Computed values

## rhombohedral LiAgTa2O6 (space group #146)
DFT-PBEsol results
calculated E_g: 2.3 eV

## cubic LuB6 (lutetium hexaboride) (space group #221)
DFT-HSE06 results
calculated E_g: 0.0 eV

## rhombohedral K3WO3F3 (space group #146)
DFT-HSE06 results
calculated E_g: 6.2 eV
expt.: K3WO3F3 (monoclinic, Cm): band gap = 4.3 eV (298 K)

## CaF2 (space group Pnnm)
DFT-HSE06 results
calculated E_g: 9.0 eV
expt.: CaF2 (Fm-3m): band gap = 12.0 eV (approximate value)

## tetragonal Au3AgBi2 (space group #139)
DFT-HSE06 results
calculated E_g: 0.0 eV

## 15R-zinc sulfide (space group #160), +2.4% [11-20] uniaxial strain
DFT-PBEsol results
calculated E_g: 2.1 eV
expt.: unstrained ZnS (zincblende, F-43m): band gap = 3.68 eV (300 K)

## Al3VO4Cl4 (space group Fmm2)
r2SCAN0 results
calculated E_g: 4.6 eV

## CrAu2Pd (space group P4/mmm)
DFT-r2SCAN results
calculated E_g: 0.0 eV

## cubic Ca4H5F3 (space group #215)
MS2 results
calculated E_g: 3.9 eV

## SrCaBr2 (space group R-3m), +3% uniaxial strain along [1-100], other dimensions held
DFT-HSE06 results
calculated E_g: 0.0 eV

## tetragonal Cs2TeF4Br2 (space group #139)
DFT-HSE06 results
calculated E_g: 3.4 eV

## orthorhombic Ti3SiGe4 (space group #38), cell parameters taken from Sn3SiGe4
DFT-PBEsol results
calculated E_g: 0.0 eV

## rhombohedral Ca2Cu3Sb (space group #166), cell parameters taken from Ca2Pd3Sb
DFT-HSE06 results
calculated E_g: 0.0 eV

## tetragonal GaAl2Sb3 (space group #119)
sX-LDA results
calculated E_g: 1.2 eV

## hexagonal Na3Sr3P2Sb (space group #189)
evGW0@r2SCAN results
calculated E_g: 2.0 eV

## trigonal barium disilicide, under biaxial strain of -1.5% in the (0001) plane
DFT-HSE06 results
calculated E_g: 0.0 eV
expt.: unstrained BaSi2 (orthorhombic BaSi2 type, Pnma): band gap = 1.3 eV (300 K, indirect)

## monoclinic LaGaZn (space group #12), cell parameters taken from LaGaAl
vdW-DF-cx results
calculated E_g: 0.0 eV

## rhombohedral LiHSe (lithium hydrogen selenide) (space group #160)
DFT-PBEsol results
calculated E_g: 2.1 eV

## orthorhombic Sr2Mn2SnGe (space group #74)
DFT-HSE06 results
remark: not the ground state
calculated E_g: 0.0 eV

## monoclinic Ga2Al2P3Sb (space group #5), P = 1.5 GPa
DFT-PBEsol results
calculated E_g: 1.0 eV

## trigonal AuGeBi (space group #156)
rev-vdW-DF2 results
calculated E_g: 0.0 eV

## La4S2TeSeH4 (space group C2/m)
DFT-HSE06 results
calculated E_g: 2.7 eV

## Cu2NiSiO4 (space group P2/m)
PBE0 results
calculated E_g: 3.8 eV